First-principles data

ordered Sn₀.₅Si₀.₂₅Ge₀.₂₅SeS, 2D sheet
functional: MACE-MPA-0 (machine-learned potential)
energy of mixing from Sn2SiGeSe8 and Sn2SiGeS8 as such sheets: -8.789 meV/atom